We ran r2SCAN+rVV10 on GaMgCaN in Pmmn and found that its least plasma energy over polarisations is 0.82 eV, its share of sunlight that a flat surface absorbs is 43 %, its plasmonic quality −ε1/ε2 at 633 nm is 0.43, its reflectance at 633 nm is 51 %, its transmittance of daylight through a film 10 nm thick is 48 % and its contrast of the reflectance between polarisations at 633 nm is 62 points.